Within HSE06 on r2SCAN geometries, an In atom (neighbours O at 2.13, 2.14, 2.15, 2.17, 2.23 and 2.51 Å; nearest metal Zn at 2.99 Å; 3.74 Å from the defect) at an O vacancy (charge +1; the missing O was bonded to 2 In, 1 Ga and 1 Zn; nearest metals Ga at 1.9 Å, Zn at 2.0 Å, In at 2.2 Å, In at 2.3 Å and Ga at 3.7 Å) in amorphous InGaZnO4 quenched at 270 K/ps (remark: not checked against measurements; a learned potential made the glass; it may ionize in a larger cell; this method's Ga and In couplings were 30 to 70% too small in two measured radicals; the isotropic part lacks core polarization; this form is never the stable one in HSE06) is found to have an isotropic ¹¹⁵In hyperfine coupling of 185 MHz, a principal ¹¹⁵In hyperfine value (smallest in size) of 183 MHz, a principal ¹¹⁵In hyperfine value (middle in size) of 183 MHz and a principal ¹¹⁵In hyperfine value (largest in size) of 189 MHz.